Calculated properties

## ZrTi₂CrN₄ (space group R3m)
DFT-r2SCAN results
remark: without LO-TO splitting
top optical phonon: 624 cm⁻¹

## Zr3FeN (space group Cmcm)
DFT-PBEsol results
remark: without LO-TO splitting
top optical phonon: 488 cm⁻¹

## Ga₂Ag₃Sc₂ (space group Cmmm)
MACE-MPA-0 (machine-learned potential) results
remark: without LO-TO splitting
top optical phonon: 254 cm⁻¹

## La3ScZn4 (space group P4/mmm)
PET-MAD-S 1.6 (machine-learned potential) results
remark: without LO-TO splitting
top optical phonon: 179 cm⁻¹